RPBE run on Mg substituting for Rh at the Σ5 (310)[001] symmetric tilt grain boundary in RhAl with the CsCl structure, solute coverage of one atom per 0.84 nm² (remark: not checked against measurements) finished: minimum segregation energy over all sites, relative to a substitutional site in bulk RhAl (negative if bound) = -1.57 eV